Simulation summary

Compound & Space group & System & Method & Result & expt. \\
\hline
Bi2Te3 (bismuth telluride) & R3m & - & PET-MAD-S 1.6+D3(BJ) (machine-learned potential) & mean lattice thermal conductivity at 300 K 2.110 W/(m K); lattice thermal conductivity across the c axis at 300 K 2.758 W/(m K); lattice thermal conductivity along the c axis at 300 K 0.815 W/(m K); mean lattice thermal conductivity at 300 K with a single isotope of each element 2.124 W/(m K) & Bi2Te3 (R-3m): thermal conductivity 1.5 W/(m K) (298 K, approximate), thermal conductivity 2 W/(m K) (single crystal, 2.3e+19 carriers per cm³, in the basal plane, 300 K, n-type), thermal conductivity 0.7 W/(m K) (along c, 298 K) \\
CrAlGa3 & R-3m & - & SevenNet-0 (machine-learned potential) & energy of formation -0.13 eV/atom & - \\
Sr2MgSe3 & Immm & on the lattice of Ca2MgSe3 & WC & onset of strong absorption (10 per μm) 2.856 eV; reflectance at 589 nm 23.13 %; refractive index at 589 nm 2.853; extinction coefficient at 589 nm 0.000; refractive index at 193 nm 2.386; extinction coefficient at 193 nm 2.047 & - \\
Na2O & P42/mnm & - & PBEsol & density 2.074 g/cm³; mean distance to the nearest neighbour 2.284 Å; lattice constant a 5.224 Å; lattice constant c 3.636 Å; mean distance from the Na site to its 3 nearest neighbours 2.295 Å & Na2O (Fm-3m): density 2.36 g/cm³ \\